{"formula": "RuP2", "sg": "Immm", "xc": "MACE-MPA-0 (machine-learned potential)", "formation enthalpy [eV/atom]": -0.2}
{"formula": "In3As2Sb", "sg": "I-4m2", "xc": "DFT (PBEsol)", "formation enthalpy [eV/atom]": -0.1}